First-principles data

La₂IrIn₈ in P4/mmm, geometry optimized at the r²SCAN level / LAK / average Fermi velocity 7.73 ×10⁵ m/s
[Pd(H₂O)₄]²⁺ + NO₃⁻ = [Pd(NO₃)(H₂O)₃]⁺ + H₂O (aqueous), ligand, in any protonation state: nitrate / PBE0-D3(BJ)/SMD//B3LYP-D4 with no outer waters (remark: the same calculation in ωB97M-V/SMD missed its lab check; the method's mean absolute error on like measurements is 8.8 log units) / log10 of the stability constant at 25 °C 5.4
WI₄ surface species on an WSi₂(112) slab (tetragonal, Si-terminated) / optB88-vdW//rev-vdW-DF2 (remark: the same calculation in rev-vdW-DF2 missed its lab check; the surface itself rearranges; some starts fell apart, so it may be short-lived) / E_ads (negative if bound) -3.76 eV / formation energy relative to W(s), HI(g) and H₂(g) -4.26 eV
C + Sb system (two neutral atoms in free space), b = 0 trajectory on the lowest electronic state found, as a function of relative translational energy / scalar-relativistic CCSD(T) (remark: not checked against measurements) / minimum internuclear distance at a collision energy of 1 eV 1.498 Å / minimum internuclear distance at a collision energy of 3 eV 1.441 Å / minimum internuclear distance at a collision energy of 10 eV 1.314 Å / minimum internuclear distance at a collision energy of 30 eV 1.129 Å / minimum internuclear distance at a collision energy of 100 eV 0.869 Å / minimum internuclear distance at a collision energy of 300 eV 0.642 Å